DFT results

HSE06 run on Ag2GeSSe2 (space group Cmc2_1, #36) finished: lattice constant a = 12.46 Å, lattice constant b = 7.251 Å, lattice constant c = 6.581 Å, density = 5.345 g/cm³, mean distance to the nearest neighbour = 2.400 Å, shortest distance between two atoms = 2.295 Å
r2SCAN run on SrTa4O11 (space group P6_322, #182), Sb_Ta (site 1 of 2), 1 in every 8 substituted finished: lattice constant a = 6.265 Å, lattice constant c = 12.31 Å, mean distance from the doped site to its 6 nearest neighbours = 1.979 Å, change in volume per atom = -0.321 %